Compound	Space group	Case	Functional	Remark	Result
tetragonal Pd2AgGe	P4/mmm	-	GGA-PBEsol	-	Debye temperature Θ_D from the average sound velocity 262.7 K
blue gold (AuIn2)	-	-	PET-OMAD-S (machine-learned potential)	-	G_H 15.24 GPa; polycrystalline Young's modulus (Hill) 42.53 GPa; stiffness matrix element C11 85.29 GPa; stiffness matrix element C12 58.81 GPa; stiffness matrix element C44 16.75 GPa; Hill-averaged Poisson ratio 0.395
rhombohedral Co5Cu3	R-3m	(0001) biaxial strain, ε = +0.75%	r²SCAN	-	net magnetization 1.14 μ_B/atom
monoclinic TiAsTe4	P2/m	-	r²SCAN	doubtful: the k-mesh, or the interpolation on it, may be too coarse	DOS near E_F (about ±0.2 eV) 0.443 states/eV per atom
cubic Ti	Pm-3n	-	LDA	-	DOS near E_F (about ±0.2 eV) 2.841 states/eV per atom; maximum site-projected spin moment 0.000 μ_B
rhombohedral Sn3Si2	R-3m	(0001) biaxial strain, ε = -2%	r²SCAN	-	out-of-plane strain normal to (0001) 1.029 %
orthorhombic Fe5Sn2Si	Cmmm	-	BEEF-vdW	not the ground state	near-E_F spin polarization 14.87 %; maximum site-projected spin moment 2.607 μ_B
orthorhombic W3Mo5	Imm2	-	PET-OMAD-S (machine-learned potential)	without LO-TO splitting	highest Γ-point phonon frequency 254 1/cm